Calculations on Mg2Nb2C (magnesium niobium carbide) (space group P-3m1, No. 164) with hybrid DFT (HSE06) yield a calculated electronic band gap of 0.00 eV.
With r²SCAN+rVV10, we obtain for Tl2VO3 (space group I4mm) a calculated density of 8.18 g/cm^3 and a cohesive energy Ec of 4.71 eV atom⁻¹.